Simulation summary

We ran r2SCAN+rVV10 on MnBr2 (space group P-3m1) and found that its energy gain of the FM state over the most stable alternative spin configuration is -3 meV per magnetic atom.
We ran r2SCAN meta-GGA on PdMn2Sr2Sb4 (space group #99) and found that its energy gain of the FM state over the most stable alternative spin configuration is -236 meV per magnetic atom.